{"compound": "Sr3Au8", "space_group": "Immm", "method": "the RPA on the volume (on r²SCAN's orbitals)", "volume in the random-phase approximation [A^3/atom]": 23.47}
{"compound": "Ag2AsSe3", "space_group": "P-1", "method": "r²SCAN", "bulk modulus B [GPa]": 23}
{"compound": "LuFe6Sn6", "space_group": "P6/mmm", "method": "r²SCAN", "largest atomic magnetic moment [Bohr magnetons]": 2.71, "spontaneous magnetization [T]": 0.00, "modulus of the electron spin polarization P(E_F) [%]": 0.00, "energy gain of the FM state over the most stable alternative spin configuration [meV per magnetic atom]": -9}
{"compound": "TaRhGe", "space_group": "Pnma", "method": "r²SCAN+DMFT at 600 K with a fixed double counting", "magnetic-ion PDOS normalized to the total DOS at the poorer DMFT gap edge (0 when the gap is absent or determined by a wide band) [%]": 0.00}
{"compound": "Fe (iron)", "space_group": "I-43m", "method": "r²SCAN", "shear modulus of elasticity [GPa]": 68, "tensile modulus [GPa]": 181, "measured": "Fe (Im-3m): shear modulus = 80.26 GPa (298 K), Young's modulus = 211.4 GPa (293 K, soft iron)"}
{"compound": "SrP", "space_group": "P-62m", "method": "r²SCAN", "exothermicity of the O2 uptake reaction [eV per molecule]": 8.53, "first-step O2 uptake by mass [%]": 18.0}
{"compound": "Be3N2 (beryllium nitride)", "space_group": "P63/mmc", "method": "AFQMC on cohesion (against r²SCAN)", "cohesive energy correction ΔE_coh from AFQMC [eV/atom]": -0.13}
{"compound": "La3CuSnSe7", "space_group": "P63", "method": "an optimally tuned hybrid (PBE-based)", "tuned fraction of short-range exact exchange [%]": 29.7, "spatial spread of the Wannier orbital on which the hybrid functional is tuned [Å²]": 2.93}
{"compound": "TaZn3", "space_group": "Pm-3m", "system": "(100) slab", "method": "r²SCAN", "γ_surf [J/m²]": 2.15}
{"compound": "LiBC (lithium borocarbide)", "space_group": "P63/mmc", "method": "the Wannier-Mott model (on r²SCAN's masses and permittivity)", "remark": "by the Wannier-Mott model", "theoretical excitonic binding energy entering the optical bandgap [eV]": 0.01}
{"compound": "BaCaSi", "space_group": "Pnma", "method": "HSE", "theoretical energy gap [eV]": 0.64}
{"compound": "LaCo3CuC", "space_group": "P6/mmm", "method": "r²SCAN", "formation energy from the elements [eV/atom]": -0.03}
{"compound": "Pd2MnIn", "space_group": "Fm-3m", "method": "r²SCAN", "shear modulus of elasticity [GPa]": 33, "tensile modulus [GPa]": 92}
{"compound": "Mg2O(OH)2", "space_group": "P-3m1", "method": "r²SCAN+rVV10", "shear modulus of elasticity [GPa]": 45, "tensile modulus [GPa]": 112}
{"compound": "ZrTaP", "space_group": "Pnma", "system": "(101) slab", "method": "r²SCAN+rVV10", "γ_surf [J/m²]": 2.39}
{"compound": "LaHfRh", "space_group": "P4/nmm", "method": "r²SCAN", "magnetic moment [μ_B/atom]": 0.00}
{"compound": "Ba3Nb2O7", "space_group": "I4/mmm", "method": "r²SCAN", "formation energy from the elements [eV/atom]": -3.07}
{"compound": "Mg2NbN3", "space_group": "C2/c", "method": "r²SCAN", "bulk modulus B [GPa]": 155}
{"compound": "MgBe2Te3", "space_group": "Cmc21", "method": "HSE", "theoretical energy gap [eV]": 3.16}
{"compound": "Mn4Al5", "space_group": "C2/m", "system": "(11-3) slab", "method": "r²SCAN", "γ_surf [J/m²]": 1.42}
{"compound": "Zr6Os7Ga16", "space_group": "Fm-3m", "method": "MS2", "magnetic moment [μ_B/atom]": 0.00}
{"compound": "PKU-5 (Al4B6O15)", "method": "derived from r²SCAN and from diffusion Monte Carlo on cohesion (with LDA's fixed nodes)", "E_coh/V (DMC) [eV/Å³]": 0.677}
{"compound": "Cr3Te2S2", "space_group": "C2/m", "method": "r²SCAN", "bulk modulus B [GPa]": 62}
{"compound": "ilmenite-type CuVO3", "space_group": "R-3", "method": "r²SCAN", "electronic part of the relative permittivity (ε_el)": 18.10}